First-principles data

Germanium-site vanadium in zinc-blende Ge0.5Si0.5 was studied in DD-RSH-CAM (remark: may be too deep; less sure for a partly filled d or f shell; this method missed its lab check), where its transition level above valence band (0/-1) equals 0.24 eV and its transition level below conduction band (0/-1) equals 0.77 eV.
Within HSE06 + Boltzmann transport with a constant relaxation time, cubic Zr3Cu2Zn [Fd-3m] (r2SCAN-relaxed structure) (remark: the same calculation in r2SCAN missed its lab check on Hall coefficients for a constant mean free path) is found to have an ordinary weak-field Hall coefficient at 295 K (negative if electron-like) of -1.94 ×10⁻¹⁰ m³/C.